Calculated properties

compound, space group, system, theory, remark, theoretical Eg [eV]
Nb3V4, I4/mmm, -, HSE06, -, 0.00
TiYN2, C2/m, -, HISS, -, 0.00
Al2MgTe4, P4/nbm, -, HSE06, -, 0.58
PtPd3Mn4, I4/mmm, -3.6% uniaxial strain along [100], LDA, -, 0.00
Li2BeBr4, I-42m, -, HSE06, -, 6.30
Au2GeSSe2, Cmc21, -, SCAN, -, 0.98
In5Mg3Ni4, P-43m, -, r²SCAN+rVV10, -, 0.00
Ni2RhAl, P4/mmm, -, GGA-PBEsol, -, 0.00
L11 AgPd, -, -, PBEsol+DMFT, -, 0.00
Tl3GaP4, Pm, -, LDA, -, 0.00
SrCaO4, C2, -3% biaxial strain in the (001) plane, PBE0, -, 5.72
Nb2SrBa2O8, R-3m, -, HSE06, -, 5.96
Cd2Hg3Se5, R3m, -, HSE06, -, 0.34
SnPbSeTe, R-3m, -, HSE06, -, 0.32
PbSe2 (lead diselenide), I4/mcm, +1.5% uniaxial deformation along [100], sX-LDA, -, 0.00
NaKTe, P-62m, -, r²SCAN, -, 2.33
Zn4WTi, F-43m, -, HSE12, -, 0.00
Ti3Si4C7, R3m, "under biaxial strain of +2% in the (10-10) plane, other dimensions fixed", DD-r²SCANH, -, 1.29
Ga2BNP2, Cm, -, DD-PBE0, -, 0.95
Ba2HfS4, I4/mmm, -2.25% biaxial strain in the (001) plane, HISS+SOC, -, 1.93
SbSeCl, C2/m, -, HSE06+D3(BJ), -, 1.13
Al8P4As3Sb, P3m1, -1.5% uniaxial strain along [11-20], GGA-PBEsol, doubtful: the gap is so narrow that the bands may be crossed or inverted, 0.07
Cs2SbOF5, I4mm, -, DD-RSH-CAM, -, 8.82
BaSr3C8, C2, -, GGA-PBEsol, -, 2.18